Calculated properties

Within r2SCAN+rVV10, Fd-3m SrPd2(111) on P63/mmc CuS(0001) is found to have a work of separation of 1.83 J/m², a shortest distance across of 2.29 Å and a contact potential of -2.80 eV.
hexagonal Ta4AlC3(0001) covered by orthorhombic SrSn(010) was studied in r2SCAN+rVV10, where its work of separation equals 1.67 J/m², its shortest distance across equals 2.77 Å and its contact potential equals -2.78 eV.
Within r2SCAN+rVV10, cubic BaSnO3(100) covered by wurtzite-stannite Cu2MgSiSe4(010) is found to have a work of separation of 0.600 J/m², a shortest distance across of 1.94 Å and an interface dipole of 0.329 eV.
R-3m RbNdSe2(10-14) on Fm-3m GeTe(110), fit 2 was studied in r2SCAN+rVV10, where its work of separation equals 0.424 J/m², its shortest distance across equals 2.84 Å and its interface dipole equals -1.21 eV.
Within r2SCAN+rVV10, cubic Ge(111) covered by orthorhombic IrGe(101) (remark: this method failed a lab check: work of separation) is found to have a work of separation of 2.21 J/m².
Within r2SCAN+rVV10, fcc Au(111) covered by bcc W(111) is found to have a work of separation of 3.49 J/m², a shortest distance across of 2.64 Å and a contact potential of -0.981 eV.
P63/mmc MgMoN2(10-10) on Cm ScAl3N4(010) [wurtzite (11-20)], fit 2 was studied in r2SCAN+rVV10, where its work of separation equals 1.33 J/m², its shortest distance across equals 2.08 Å and its interface dipole equals 0.902 eV.
Within r2SCAN+rVV10, rhombohedral TlBiS2(10-14) covered by hexagonal BeO(10-10) is found to have a work of separation of 0.776 J/m², a shortest distance across of 2.31 Å and an interface dipole of 0.401 eV.